Computed values

crystal, space group, theory, remark, density of states within about 0.2 eV of the Fermi level [states/eV per atom]
Rb2NbBr2I4, "C2/m, No. 12", DFT-HSE06, "doubtful: a missing or small moment may come from starting with too little spin, or none", 0.461